Formula; Symmetry; System; Theory; Remark; Result
monoclinic ZrO2; P21/c; As on O's site, on the O site with 3 Zr neighbours at a mean 2.09 Å, net spin 0 μB at charge +1 and 1 μB at charge 0, in a metastable form at charge +1; HISS; "it has rearranged away from the named sites; a lower electronic state was found; one charge is never the lowest (negative U); the carrier changes its orbital on the way; such barriers missed their lab check, and real ones can be far lower"; electron capture barrier from Marcus theory (initial charge state +1) 0.00 eV
baddeleyite-type hafnium dioxide; -; substitutional carbon on the oxygen site neighboring substitutional lanthanum on the hafnium site, on the O site with 3 Hf neighbours at a mean 2.08 Å, net spin 1 μB at charge +2 and 2 μB at charge +1, in a metastable form at charge +1; DD-r2SCAN; "it has rearranged away from the named sites; one charge is never the lowest (negative U); such barriers missed their lab check, and real ones can be far lower"; electron capture barrier from Marcus theory (initial charge state +2) 0.25 eV
3C-carborundum; -; substitutional cobalt on the silicon site, net spin 1 μB at charge 0 and 2 μB at charge -1, in a metastable form at charge -1; HISS; such barriers missed their lab check, and real ones can be far lower; "electron capture barrier from Marcus theory (initial charge state 0) 0.64 eV; Marcus activation energy for hole capture by the defect in charge state -1 0.95 eV"
tetragonal strontium titanium oxide; I4/mcm; titanium vacancy, net spin 1 μB at charge -1 and 0 μB at charge -2, in a metastable form at charge -1; r2SCAN; "one charge is never the lowest (negative U); one charge would lose its carrier to a band; depends on the cell's size; may include a distortion of the host itself; from an extrapolated curve; such barriers missed their lab check, and real ones can be far lower"; "electron capture barrier from Marcus theory (initial charge state -1) 0.33 eV; classical h⁺ capture barrier (CCD curve crossing, q_initial = -2) 0.32 eV; Marcus activation energy for hole capture by the defect in charge state -2 0.35 eV"
GaN (gallium(III) nitride); -; substitutional boron on the gallium site neighboring the gallium vacancy, net spin 2 μB at charge +1 and 3 μB at charge 0; HSE06; "the same atoms are lower as another defect; may be a broken-symmetry spin state; the spin is unsure; the carrier's state changes on the way, so the curve is extrapolated; the carrier changes its orbital on the way; such barriers missed their lab check, and real ones can be far lower"; electron capture barrier from Marcus theory (initial charge state +1) 2.17 eV
cubic BAs; F-43m; Ni on B's site, net spin 3 μB at charge 0 and 2 μB at charge -1; HSE06; such barriers missed their lab check, and real ones can be far lower; "electron capture barrier from Marcus theory (initial charge state 0) 1.80 eV; Marcus activation energy for hole capture by the defect in charge state -1 0.26 eV"
Si (elemental silicon); -; substitutional indium atom neighboring nickel in an interstitial position, net spin 0 μB at charge +1 and 1 μB at charge 0; HSE06; such barriers missed their lab check, and real ones can be far lower; "electron capture barrier from Marcus theory (initial charge state +1) 1.93 eV; classical h⁺ capture barrier (CCD curve crossing, q_initial = 0) 0.00 eV; Marcus activation energy for hole capture by the defect in charge state 0 0.00 eV"
α-aluminium oxide; -; copper in an interstitial position, net spin 1 μB at charge +2 and 0 μB at charge +1; HISS; such barriers missed their lab check, and real ones can be far lower; Marcus activation energy for hole capture by the defect in charge state +1 0.54 eV
hexagonal lanthanum(III) oxide; -; substitutional carbon on the oxygen site, net spin 0 μB at charge +6 and 1 μB at charge +5, in a metastable form at charge +5; HISS; "it has rearranged away from the named sites; one charge is never the lowest (negative U); an unsure charge correction; one vibration describes it poorly; such barriers missed their lab check, and real ones can be far lower"; electron capture barrier from Marcus theory (initial charge state +6) 0.23 eV
beta-trisilicon tetranitride; -; substitutional phosphorus on the silicon site neighboring substitutional phosphorus on the silicon site, net spin 0 μB at charge +2 and 1 μB at charge +1; HISS; "one charge is never the lowest (negative U); the pair isn't bound at some charges; other motions may carry the capture; the carrier moves to other atoms on the way, and a lower barrier may exist; such barriers missed their lab check, and real ones can be far lower"; electron capture barrier from Marcus theory (initial charge state +2) 0.07 eV
beta-gallia; -; substitutional arsenic on the gallium site, on the Ga site with 4 O neighbours at a mean 1.84 Å, net spin 0 μB at charge +2 and 1 μB at charge +1; r2SCAN; "one charge is never the lowest (negative U); the host also self-traps holes; from an extrapolated curve; such barriers missed their lab check, and real ones can be far lower"; Marcus activation energy for hole capture by the defect in charge state +1 0.12 eV
alpha-quartz silicon dioxide; -; substitutional hafnium on the silicon site neighboring fluorine in an interstitial position, net spin 0 μB at charge +1 and 1 μB at charge 0, in a metastable form at charge +1; DD-r2SCAN; "the same atoms are lower as another defect; a lower electronic state was found; one vibration describes it poorly; such barriers missed their lab check, and real ones can be far lower"; "electron capture barrier from Marcus theory (initial charge state +1) 1.42 eV; classical h⁺ capture barrier (CCD curve crossing, q_initial = 0) 0.39 eV; Marcus activation energy for hole capture by the defect in charge state 0 0.40 eV"
2H-MoS2; P63/mmc; Ti on Mo's site, net spin 0 μB at charge 0 and 1 μB at charge -1; DD-r2SCAN; such barriers missed their lab check, and real ones can be far lower; Marcus activation energy for hole capture by the defect in charge state -1 1.11 eV
GaAs (gallium(III) arsenide); -; substitutional nitrogen on the arsenic site neighboring hydrogen in an interstitial position, net spin 1 μB at charge 0 and 0 μB at charge -1, in a metastable form at charge 0; HISS; "one vibration describes it poorly; the carrier changes its orbital on the way; from an extrapolated curve; such barriers missed their lab check, and real ones can be far lower"; "electron capture barrier from Marcus theory (initial charge state 0) 0.01 eV; classical h⁺ capture barrier (CCD curve crossing, q_initial = -1) 0.00 eV; Marcus activation energy for hole capture by the defect in charge state -1 0.00 eV"
tetragonal rutile stannic oxide; -; substitutional copper on the tin site, net spin 4 μB at charge +1 and 3 μB at charge 0, in a metastable form at charge 0; DD-r2SCAN; "the spin is unsure; such barriers missed their lab check, and real ones can be far lower"; "electron capture barrier from Marcus theory (initial charge state +1) 0.69 eV; classical h⁺ capture barrier (CCD curve crossing, q_initial = 0) 0.00 eV; Marcus activation energy for hole capture by the defect in charge state 0 0.00 eV"
ordered Hf0.5Zr0.5O2; Pc; nitrogen in an interstitial position, net spin 1 μB at charge +2 and 0 μB at charge +1, in a metastable form at charge +1; HSE06; "the host also self-traps holes; such barriers missed their lab check, and real ones can be far lower"; Marcus activation energy for hole capture by the defect in charge state +1 0.00 eV
zircon-type ZrSiO4; -; oxygen vacancy, net spin 0 μB at charge +2 and 1 μB at charge +1; r2SCAN; "one charge is never the lowest (negative U); other motions may carry the capture; one vibration describes it poorly; such barriers missed their lab check, and real ones can be far lower"; electron capture barrier from Marcus theory (initial charge state +2) 0.02 eV
Ge (germanium); -; substitutional indium atom neighboring a substitutional nitrogen atom, net spin 0 μB at charge 0 and 1 μB at charge -1; HISS; "depends on the cell's size; such barriers missed their lab check, and real ones can be far lower"; electron capture barrier from Marcus theory (initial charge state 0) 0.07 eV
c-indium sesquioxide; -; substitutional gallium on the indium site neighboring the indium vacancy, on the In site with 6 O neighbours at a mean 2.19 Å and the In site with 6 O neighbours at a mean 2.19 Å, net spin 0 μB at charge -1 and 1 μB at charge -2, in a metastable form at charge -1; HISS; "a lower electronic state was found; one charge is never the lowest (negative U); one vibration describes it poorly; the host also self-traps holes; from an extrapolated curve; such barriers missed their lab check, and real ones can be far lower"; Marcus activation energy for hole capture by the defect in charge state -2 0.10 eV
diamond (carbon); -; substitutional tungsten atom, net spin 0 μB at charge -2 and 1 μB at charge -3; r2SCAN; "an unsure charge correction; one charge would lose its carrier to a band; the carrier changes its orbital on the way; such barriers missed their lab check, and real ones can be far lower"; electron capture barrier from Marcus theory (initial charge state -2) 0.33 eV
AlN (aluminium nitride); -; substitutional molybdenum on the aluminum site, net spin 1 μB at charge +2 and 2 μB at charge +1; HISS; such barriers missed their lab check, and real ones can be far lower; Marcus activation energy for hole capture by the defect in charge state +1 0.30 eV
InGaZnO4 (indium gallium zinc oxide); P2/m; substitutional lithium on the zinc site neighboring fluorine in an interstitial position, with its cations ordered, net spin 1 μB at charge -1 and 0 μB at charge -2; r2SCAN; "the pair isn't bound at some charges; from an extrapolated curve; such barriers missed their lab check, and real ones can be far lower"; "electron capture barrier from Marcus theory (initial charge state -1) 0.02 eV; classical h⁺ capture barrier (CCD curve crossing, q_initial = -2) 0.02 eV; Marcus activation energy for hole capture by the defect in charge state -2 0.00 eV"
Si2N2O; Cmc21; Ni on Si's site, net spin 3 μB at charge -1 and 2 μB at charge -2; HISS; such barriers missed their lab check, and real ones can be far lower; "electron capture barrier from Marcus theory (initial charge state -1) 2.23 eV; classical h⁺ capture barrier (CCD curve crossing, q_initial = -2) 2.06 eV; Marcus activation energy for hole capture by the defect in charge state -2 1.87 eV"
cubic calcium difluoride; -; substitutional yttrium on the calcium site, net spin 1 μB at charge 0 and 0 μB at charge -1, in a metastable form at charge -1; DD-r2SCAN; "one charge is never the lowest (negative U); from an extrapolated curve; such barriers missed their lab check, and real ones can be far lower"; electron capture barrier from Marcus theory (initial charge state 0) 0.14 eV
cubic boron nitride; -; boron antisite on the nitrogen site, net spin 1 μB at charge +1 and 2 μB at charge 0; HISS; "the spin is unsure; a lower electronic state was found; other motions may carry the capture; such barriers missed their lab check, and real ones can be far lower"; Marcus activation energy for hole capture by the defect in charge state 0 0.04 eV
anatase (titania); -; substitutional vanadium on the titanium site, net spin 1 μB at charge +2 and 0 μB at charge +1; HSE06; "the same atoms are lower as another defect; from an extrapolated curve; such barriers missed their lab check, and real ones can be far lower"; electron capture barrier from Marcus theory (initial charge state +2) 0.53 eV
CuAu-type In0.5Ga0.5As; -; substitutional copper on the gallium site, net spin 1 μB at charge -1 and 0 μB at charge -2; r2SCAN; "one charge would lose its carrier to a band; such barriers missed their lab check, and real ones can be far lower"; "electron capture barrier from Marcus theory (initial charge state -1) 0.08 eV; Marcus activation energy for hole capture by the defect in charge state -2 0.34 eV"
GaP (gallium(III) phosphide); -; hydrogen in an interstitial position, net spin 1 μB at charge 0 and 0 μB at charge -1, in a metastable form at charge 0; r2SCAN; "one charge is never the lowest (negative U); the carrier changes its orbital on the way; such barriers missed their lab check, and real ones can be far lower"; Marcus activation energy for hole capture by the defect in charge state -1 0.00 eV
ZnSe (zinc(II) selenide); -; substitutional gold on the zinc site, net spin 1 μB at charge 0 and 0 μB at charge -1; HISS; such barriers missed their lab check, and real ones can be far lower; Marcus activation energy for hole capture by the defect in charge state -1 0.35 eV